Calculated properties

With rVV10, we obtain for trigonal TlSiS3 (P-31m) ((0001) biaxial strain, ε = +0.5%) an E_strained − E_unstrained of 0.389 meV per atom and an avg. in-plane stress (+ = tension) of 0.494 GPa. Calculations on VPtGa (F-43m) (on the lattice of TaPtGa) with LDA yield a calculated bandgap energy of 0.16 eV. Calculations on tetragonal Ir5ZrP (P4/mmm) with PET-MAD-S 1.6 (machine-learned potential) yield a ΔEf of -0.60 eV/atom. Calculations on cubic InCoFeTi (F-43m) with PET-OMAD-S (machine-learned potential) yield a shear modulus (VRH average) of 90.62 GPa, a Hill Young's modulus EH of 233.4 GPa, a C11 of 295.7 GPa, a C12 of 127.2 GPa, a C44 of 95.15 GPa and a Hill-averaged Poisson ratio of 0.288. With r²SCAN, we obtain for tetragonal Ag2BaAs2 (I4/mmm) (using the BaAg2Si2 cell parameters) an electronic density of states near the Fermi level (within about 0.2 eV) of 0.254 states/eV per atom. With vdW-DF3-opt2, we obtain for tetragonal SnInCu2Pd2 (I4mm) ((110) biaxial strain, ε = +0.8%) a calculated bandgap energy of 0.00 eV. With HISS, we obtain for tetragonal ordered Ga0.4Al0.6Bi (I-4m2) a V/N of 31.5 Å3/atom. With r²SCAN, we obtain for TaIrSi2 (Pmc21) an electronic density of states near the Fermi level (within about 0.2 eV) of 0.280 states/eV per atom. Calculations on tetragonal AlTa8 (I4/mmm) ((001) biaxial strain, ε = +1%) with EAM (force field) yield a V/N of 18.2 Å3/atom. With GGA-PBEsol, we obtain for tetragonal PbTe2 (I4/mcm) (applied [110]–[001] shear of +4.5%) a lowest optical-branch frequency at the BZ center (negative for an imaginary mode) of -30.80 cm-1. With r2SCAN+rVV10, we obtain for orthorhombic TiTaSi (Cmcm) an electronic density of states near the Fermi level (within about 0.2 eV) of 0.755 states/eV per atom. With GGA-PBEsol, we obtain for trigonal ordered In0.25Al0.75Sb0.25As0.75 (P3m1) a ΔEf of -0.26 eV/atom. Calculations on orthorhombic lithium oxide (Pnma) ((001) biaxial strain, ε = -1.2%) with vdW-DF2 yield an E_strained − E_unstrained of 1.356 meV per atom and an avg. in-plane stress (+ = tension) of -2.210 GPa. With MN15-L, we obtain for orthorhombic RuHf2N (Immm) an electronic density of states near the Fermi level (within about 0.2 eV) of 0.715 states/eV per atom and an average band velocity magnitude at EF of 3.169 10⁵ m/s. Calculations on tetragonal PtPdIr8 (P4/m) with r²SCAN yield a V/N of 14.4 Å3/atom. With HSE, we obtain for rhombohedral BiInS2 (R-3m) a calculated bandgap energy of 0.21 eV.